First-principles data

Formula	Symmetry	Case	Method	Result
zinc metavanadate	C2	shear strain of +3.6% between the [010] and [001] directions	PBEsol	E(ε) − E(0) 1.687 meV/atom; shearing stress 1.135 GPa
Nb<sub>6</sub>Cu<sub>5</sub>Rh	C2/m	-	PBEsol	V/N 14.6 Å^3/atom
Ga2Al4PNAs4	Cm	+3% shear strain between [001] and [010]	PET-MAD-S 1.6 (machine-learned potential)	E(ε) − E(0) 2.923 meV/atom; shearing stress 1.585 GPa
CsKNaAs	P-3m1	-	LDA	V/N 33.1 Å^3/atom
YCo<sub>2</sub>Ag	P4/mmm	-	PBEsol+DMFT	max. long-lived d moment (PM state) 0.740 μ_B; largest instantaneous d-electron local moment 1.509 μ_B; m*/m<sub>band</sub> 2.339
CaGa4P4S	R3m	-	LDA	hole effective mass m<sub>h</sub>* harmonically averaged over directions 0.267 m_0
HfAuAg	I4mm	-	BEEF-vdW	V/N 19.0 Å^3/atom
Sr4CaS5	I4/mmm	-	r2SCAN	V/N 26.7 Å^3/atom